First-principles data

We ran HSE06, with the vacuum from r2SCAN+rVV10 on the (001) surface of AgAlP2S6 (C2) and found that its HSE06 ionization potential is 6.39 eV and its electron affinity χ of the lowest-energy surface calculated with HSE06 is 3.64 eV.